DFT results

Within r2SCAN+rVV10, polar o-Hf0.5Zr0.5O2 co-doped on the cation sublattice with Si (3.12%) and Ce (3.12%) (fully relaxed at zero stress, one Hf15Zr15SiCeO64 special quasirandom structure, uniform switching path that exchanges the polar and spacer layers) (remark: not checked against measurements) is found to have a ΔE(reversed − initial), same dopant site occupancy of 6.7 meV per formula unit and a half the switched polarization along c of 49.0 μC/cm².
polar orthorhombic (Pca21) ZrO2 with Nd on 6.25% of the cation sites and compensating vacancies on 1.56% of the O sites ((001) film at +2% biaxial strain, one quasi-random Zr30Nd2O63 cell, uniform polarization reversal through the tetragonal structure) was studied in r2SCAN (remark: not checked against measurements; the tetragonal structure is distorted), where its ΔE(reversed − initial), same dopant site occupancy equals 24.7 meV per formula unit and its half the switched polarization along c equals 35.8 μC/cm².
Within r2SCAN, polar orthorhombic (Pca21) Hf0.75Zr0.25O2 with Ga on 6.25% of the cation sites and compensating vacancies on 1.56% of the O sites (fully relaxed at zero stress, one Hf23Zr7Ga2O63 special quasirandom structure, uniform switching path that exchanges the polar and spacer layers) (remark: not checked against measurements) is found to have a ΔE(reversed − initial), same dopant site occupancy of 19.5 meV per formula unit and a half the switched polarization along c of 43.5 μC/cm².
Al,Y-codoped polar orthorhombic (Pca2_1) HfO2 with Al on 3.12% and Y on 3.12% of the cation sites and compensating vacancies on 1.56% of the O sites (fully relaxed at zero stress, one Hf30AlYO63 special quasirandom structure, uniform switching path that exchanges the polar and spacer layers) was studied in r2SCAN (remark: not checked against measurements), where its ΔE(reversed − initial), same dopant site occupancy equals 20.7 meV per formula unit and its half the switched polarization along c equals 45.2 μC/cm².
polar orthorhombic (Pca21) Hf0.5Zr0.5O2 with Er on 6.25% of the cation sites and compensating vacancies on 1.56% of the O sites ((001) film, +2% biaxial strain, Hf15Zr15Er2O63 SQS cell, homogeneous polarization switching with polar and spacer layers interchanged) was studied in PBEsol (remark: not checked against measurements), where its ΔE(reversed − initial), same dopant site occupancy equals 8.7 meV per formula unit and its half the switched polarization along c equals 42.2 μC/cm².
Within r2SCAN+rVV10, O-deficient orthorhombic Pca2_1 ZrO2 with uncompensated vacancies on 3.12% of the O sites ((001) film, +2% biaxial, Zr32O62 cell, coherent reversal (tetragonal pathway)) (remark: not checked against measurements; an electronic state is unsure; the tetragonal structure is distorted) is found to have a ΔE(reversed − initial), same dopant site occupancy of 0.1 meV per formula unit and a half the switched polarization along c of 48.8 μC/cm².
Within r2SCAN, polar orthorhombic (Pca21) HfO2 with Gd on 6.25% of the cation sites and compensating vacancies on 1.56% of the O sites ((001) film, -1% biaxial strain, Hf30Gd2O63 SQS cell, homogeneous polarization switching with polar and spacer layers interchanged) (remark: not checked against measurements) is found to have a ΔE(reversed − initial), same dopant site occupancy of 21.9 meV per formula unit and a half the switched polarization along c of 50.6 μC/cm².
Within PBEsol, polar orthorhombic (Pca21) HfO2 with Al on 12.5% of the cation sites and compensating vacancies on 3.12% of the O sites ((111) film, -2% biaxial strain, Hf28Al4O62 SQS cell, homogeneous polarization switching with polar and spacer layers interchanged) (remark: not checked against measurements; a more distorted form of the stress-free polar phase is lower) is found to have a ΔE(reversed − initial), same dopant site occupancy of -21.5 meV per formula unit and a half the switched polarization along c of 38.9 μC/cm².